First-principles data

* 4H-SiC, O–Si defect pair (OC–SiC), most stable geometry for each charge state: DFT-HSE06 (remark: its two charges lie on unlike sites or axes; not checked against measurements) (+2/0) defect level above the top of the valence band 1.57 eV, d(ET − EV)/dp, +2/0 level 6 meV/GPa, pressure dependence of the (+2/0) level depth below EC, d(EC − ET)/dP -4 meV/GPa
* zinc-blende ZnSe (F-43m), H interstitial (H_i), spin magnetic moments of 1 and 0 μB in charge states 0 and -1, respectively: DFT-HSE06 (remark: one charge is never the lowest (negative U)) (0/-1) defect level above the top of the valence band 1.20 eV, (0/-1) defect level below the bottom of the conduction band 1.22 eV
* MgAl2O4 spinel, Ag interstitial (Ag_i): DD-RSH-CAM (remark: a lower state may be missing; less sure for a partly filled d or f shell; the host's gap may be too wide; this method missed its lab check) (+3/+2) defect level above the top of the valence band 1.86 eV, (+3/+2) defect level below the bottom of the conduction band 7.37 eV, (+2/+1) defect level above the top of the valence band 2.60 eV, (+2/+1) defect level below the bottom of the conduction band 6.64 eV, (+1/-1) defect level above the top of the valence band 8.10 eV, (+1/-1) defect level below the bottom of the conduction band 1.14 eV
* Co interstitial in a-LaAlO3, most stable site in each amorphous cell, cell-averaged: HSE06 on r²SCAN geometries (remark: not checked against measurements; a learned potential made the glass) (+3/+2) defect level above the top of the valence band 1.31 eV, (+2/+1) defect level above the top of the valence band 3.56 eV, (+1/0) defect level above the top of the valence band 4.05 eV
* monoclinic HfO2, Ni interstitial (Ni_i), spin magnetic moments of 1 and 0 μB in charge states +3 and +2, respectively: DFT-HSE06 (remark: the host itself traps this carrier about as well) (+3/+2) defect level above the top of the valence band 0.50 eV, (+3/+2) defect level below the bottom of the conduction band 5.22 eV
* vanadium on Mo's site beside O on Se's site in free-standing monolayer 2H-MoSe2: rev-vdW-DF2 (remark: such values missed their lab check) (+1/0) defect level above the top of the valence band -0.27 eV, (+1/0) defect level below the bottom of the conduction band 1.77 eV, ε(+1/0) − E_vac -5.81 eV, (0/-1) defect level above the top of the valence band 0.50 eV, (0/-1) defect level below the bottom of the conduction band 0.99 eV, ε(0/-1) − E_vac -5.03 eV
* wurtzite AlN, Hf–S defect pair (HfAl–SN), most stable geometry for each charge state: DD-r²SCAN (remark: not checked against measurements) (+1/0) defect level above the top of the valence band 5.20 eV, d(ET − EV)/dp, +1/0 level 4 meV/GPa, pressure dependence of the (+1/0) level depth below EC, d(EC − ET)/dP 40 meV/GPa
* ZrO2 (Pca21), Co interstitial (Co_i): DD-RSH-CAM (remark: a lower state may be missing; less sure for a partly filled d or f shell; a charge may not be stable; this method missed its lab check) (-2/-3) defect level above the top of the valence band 6.21 eV, (-2/-3) defect level below the bottom of the conduction band 0.27 eV
* an extra Ag atom in amorphous Si3N4, mean over cells' lowest sites: HSE06 on r²SCAN geometries (remark: not checked against measurements; a learned potential made the glass; the guest binds to a flaw of the glass in some cells; a charge between them is left out, as it didn't stay on the guest) (+1/-1) defect level above the top of the valence band 2.55 eV
* α-Ge, Bi–vacancy defect pair (BiGe–VGe), most stable geometry for each charge state: DFT-r2SCAN (remark: the spin is unsure) (0/-1) defect level above the top of the valence band 0.06 eV, d(ET − EV)/dp, 0/-1 level -2 meV/GPa, pressure dependence of the (0/-1) level depth below EC, d(EC − ET)/dP 49 meV/GPa
* alpha-Al2O3, Hf–H defect pair (Hf_Al–H_i), total magnetic moment 1 μB for q = -1 and 0 μB for q = -2, metastable configuration at q = -1: DFT-r2SCAN (remark: this method missed its lab check) (-1/-2) defect level above the top of the valence band 6.14 eV, (-1/-2) defect level below the bottom of the conduction band 1.01 eV
* B-Nb2O5 (C2/c), Pt-for-Nb substitution (PtNb): DFT-HSE06 (remark: spin-orbit coupling matters here, and is left out; less sure for a partly filled d or f shell; the host's gap is unsure) (0/-1) defect level above the top of the valence band 1.49 eV, (0/-1) defect level below the bottom of the conduction band 2.59 eV
* cubic GaAs, Cu–Ga defect pair (CuGa–GaAs), most stable geometry for each charge state: HSEsol (-1/-2) defect level above the top of the valence band 0.62 eV, d(ET − EV)/dp, -1/-2 level 12 meV/GPa, pressure dependence of the (-1/-2) level depth below EC, d(EC − ET)/dP 98 meV/GPa
* wurtzite GaN (P63mc), F on N's site next to S on N's site, net spin 1 μB at charge +2 and 0 μB at charge +1: DD-r²SCAN (remark: one charge is never the lowest (negative U); the pair isn't bound at some charges) (+2/+1) defect level above the top of the valence band 1.81 eV, (+2/+1) defect level below the bottom of the conduction band 1.88 eV
* GaAlSb2 (P-4m2), Pb on Ga's site, an ordered alloy: G₀W₀@r²SCAN + r²SCAN+rVV10 relaxation energies (remark: not converged with the cell's size; spin-orbit coupling matters here, and is left out; not checked against measurements) (+1/0) defect level above the top of the valence band 0.91 eV
* Si2CN4 (Aea2), Mo on Si's site: r²SCAN with HSE06 band edges (remark: less sure for a partly filled d or f shell; the carriers may be the host's own; a charge may not be stable; the host's gap may be too narrow) (-1/-2) defect level above the top of the valence band 4.86 eV, (-1/-2) defect level below the bottom of the conduction band 0.91 eV
* rutile TiO2 (P42/mnm), O vacancy defect (VO), spin magnetic moments of 0 and 1 μB in charge states +2 and +1, respectively: DD-r²SCAN (remark: depends on the cell's size) (+2/+1) defect level above the top of the valence band 3.10 eV, (+2/+1) defect level below the bottom of the conduction band 0.37 eV
* HfZrO4 (Pc), W on Hf's site next to Y on Zr's site, an ordered alloy, in its lowest form at each charge: DFT-r2SCAN (remark: not checked against measurements) (+1/0) defect level above the top of the valence band 2.57 eV, d(ET − EV)/dp, +1/0 level -1 meV/GPa, pressure dependence of the (+1/0) level depth below EC, d(EC − ET)/dP 14 meV/GPa
* α-quartz GeO2, P-for-Ge substitution (PGe), spin magnetic moments of 1 and 0 μB in charge states 0 and -1, respectively: DFT-r2SCAN (remark: one charge is never the lowest (negative U); this method missed its lab check) (0/-1) defect level above the top of the valence band 3.29 eV, (0/-1) defect level below the bottom of the conduction band 0.92 eV
* Se_S–V_S complex with the vacancy across the layer in free-standing monolayer 2H-WS2: rev-vdW-DF2 (remark: such values missed their lab check) (0/-1) defect level above the top of the valence band 1.77 eV, (0/-1) defect level below the bottom of the conduction band 0.10 eV, ε(0/-1) − E_vac -4.16 eV
* an adatom of Hf on free-standing monolayer 1T-HfS2: r²SCAN+rVV10 + spin-orbit coupling (remark: such values missed their lab check) (0/-1) defect level above the top of the valence band 1.46 eV, (0/-1) defect level below the bottom of the conduction band 0.10 eV, ε(0/-1) − E_vac -5.18 eV, (-1/-2) defect level above the top of the valence band 1.85 eV, (-1/-2) defect level below the bottom of the conduction band -0.29 eV, ε(-1/-2) − E_vac -4.79 eV
* low quartz (SiO2), F–vacancy defect pair (FO–VO), total magnetic moment 1 μB for q = +2 and 0 μB for q = +1, metastable configuration at q = +2: DFT-HSE06 (remark: one charge is never the lowest (negative U); the pair isn't bound at some charges) (+2/+1) defect level above the top of the valence band 0.00 eV, (+2/+1) defect level below the bottom of the conduction band 7.82 eV
* Ti substituting for Se in free-standing monolayer InSe: r²SCAN+rVV10 (remark: the same atoms are lower as another defect; such values missed their lab check) (+2/+1) defect level above the top of the valence band -0.69 eV, (+2/+1) defect level below the bottom of the conduction band 2.76 eV, ε(+2/+1) − E_vac -6.96 eV, (+1/0) defect level above the top of the valence band 0.69 eV, (+1/0) defect level below the bottom of the conduction band 1.38 eV, ε(+1/0) − E_vac -5.58 eV
* ordered Mg0.125Zn0.875Se (F-43m), As-for-Zn substitution (AsZn), ordered alloy, Wyckoff position 4b, coordinated by 4 Se at an average distance of 2.47 Å: DD-RSH-CAM (+2/+1) defect level above the top of the valence band 0.57 eV, (+2/+1) defect level below the bottom of the conduction band 2.63 eV, (+1/0) defect level above the top of the valence band 2.12 eV, (+1/0) defect level below the bottom of the conduction band 1.08 eV, (0/-1) defect level above the top of the valence band 2.62 eV, (0/-1) defect level below the bottom of the conduction band 0.59 eV